Calculated properties

2H-MoTe2 (P63/mmc) with a substitutional Os_Mo density of 5.4×10²⁰ cm⁻³ (4.17% of the Mo sublattice), bulk, neutral dopants in a periodic supercell, pristine r2SCAN+rVV10 lattice constants, C2v site symmetry, SOC neglected
functional: TASK on r2SCAN+rVV10 geometries
remark: not checked against measurements
theoretical VBM-referenced mean energy of the in-gap impurity band (IB): 0.42 eV
theoretical offset from the valence band maximum to the bottom of the in-gap dopant band: 0.30 eV
theoretical in-gap impurity band top (VBM = 0): 0.49 eV
in-gap impurity band (IB) occupancy: 100 %
percentage osmium character of the dopant-induced band in the gap: 16 %
contribution of the atoms neighboring Os to the in-gap impurity band: 8 %

heavily doped Si (Fd-3m) with S substituting for 1.56% of the host atoms (7.7×10²⁰ cm⁻³), neutral dopants arranged periodically, fixed undoped r2SCAN cell, without spin-orbit interaction
functional: TASK on r2SCAN geometries
remark: not checked against measurements; its carriers are neither clearly free nor bound
theoretical VBM-referenced mean energy of the in-gap impurity band (IB): 0.99 eV
theoretical offset from the valence band maximum to the bottom of the in-gap dopant band: 0.56 eV
theoretical in-gap impurity band top (VBM = 0): 1.17 eV
in-gap impurity band (IB) occupancy: 92 %
percentage sulfur character of the dopant-induced band in the gap: 15 %
contribution of the atoms neighboring S to the in-gap impurity band: 36 %